First-principles data

zincite (ZnO), substitutional B on the O site, each chemical potential set to the energy per atom of the pure element by HSE06 (remark: an unsure finite-size correction; not checked against measurements) → E<sub>form</sub> at the VBM (q = +5) -2.62 eV
hydrolytic cleavage of the Si-O bond in aqueous Si(CH<sub>3</sub>)(OH)<sub>2</sub>-OSiH<sub>3</sub> (a cluster representing a low-k OSG dielectric), extra explicit H2O: 4, medium: pure water, mechanism: associative by ωB97M-V/SMD//B3LYP-D4 (remark: this method missed its lab check) → gas-phase ΔE<sub>el</sub> part of the activation Gibbs energy at 25 °C 19.4 kJ/mol, continuum solvation term of the activation Gibbs energy ΔG‡ at 25 °C 19.7 kJ/mol, ΔZPE term of the free-energy barrier ΔG‡ at 25 °C 6.0 kJ/mol, thermal enthalpy component of the free energy barrier at 25 °C -5.7 kJ/mol, entropic contribution (−TΔS‡) to the Gibbs free energy of activation at 25 °C 62.0 kJ/mol
amorphous In-Zn oxide (In:Zn = 2:1), In atom (bonded to 5 O; 2.81 Å from the defect) at interstitial H (charge -1; as H on metal; nearest metals Zn at 1.6 Å, Zn at 2.2 Å, Zn at 2.7 Å, In at 2.8 Å and Zn at 3.0 Å) by r²SCAN (remark: such values missed their lab check, which had only other elements; a learned potential made the glass; usually not the lowest form at this charge; includes a lasting rearrangement of the glass) → ¹¹⁵In C_Q 351 MHz, quadrupole asymmetry parameter η 0.58
HfZrO<sub>4</sub> (space group Pc, monoclinic), pair made of substitutional Y on the Hf site and substitutional Sr on the Hf site, polar orthorhombic phase, Hf and Zr in alternate (001) planes, charge 0, spin 1/2, about C1 symmetry, nucleus: Hf with 7 O at 1.96 to 2.25 Å, 3.14 Å from the atom with the most spin by PBEsol on HSE06 geometries (remark: a lower, rearranged state exists) → atomic spin population (Voronoi partitioning) -0.004 electrons